r2SCAN+U run on CaO6V2Y (space group Pc) finished: Bader partial charge averaged over Ca sites = 1.59 e, Bader partial charge averaged over Y sites = 2.24 e, Bader partial charge averaged over V sites = 2.07 e, Bader partial charge averaged over O sites = -1.33 e